Computed values

An ordered monolayer of the thiol C11H22S (R-SH → RS* + H*, R = undec-10-enyl, H* on a surface anion) on clean monoclinic HfO2(001) (2.53 molecules per nm², 2 per cell) was studied in optB88-vdW on rev-vdW-DF2 geometries (remark: not checked against measurements; the surface may rebuild to a lower form; includes a rearrangement of the surface), where its energy change per molecule on reaction of the gas with the uncoated surface (negative if energy is released) equals -2.67 eV. Within PBEsol on r2SCAN geometries, one impact of a neutral 35 eV Ar atom on rearranged form of amorphous SiO2 with F (incident along the normal, aimed at a point 0.1 Å from the highest atom, which is F, on a line that passes 0.10 Å from F 0.8 Å above the top and 1.02 Å from Si 0.4 Å below the top, slab at 0 K) (remark: not checked against measurements; a longer run might end differently; the slab is thin for this impact; one trajectory, not a mean; a learned potential made the glass) is found to have a lasting change in total energy on going from the undisturbed target and free incident particle to the relaxed target plus any departed particles at rest of 4.33 eV.